DFT results

Within DFT-r2SCAN, triclinic Ga₂₄RuB₇N₃₂ [No. 1] is found to have an atomic volume of 10.3 Å³ per atom. cubic ZrTiC [No. 216] was studied in DFT-r2SCAN, where its magnetic moment per atom equals 0.00 μB per atom. rhombohedral lithium niobate [No. 161] was studied in DFT-HSE06, where its E_form equals -2.66 eV/atom. Experimentally, it has a formation enthalpy of -1338 kJ/mol. Interstitial Li in Cd4Te2SeS [I-42m] was studied in the study of a defect (r2SCAN+rVV10, against HSE06's band edges), where its formation energy of the defect with the Fermi level at mid-gap, under growth conditions that favour it equals 0.03 eV and its formation energy of the interstitial with the Fermi level at midgap, referenced to the pure element equals -1.45 eV.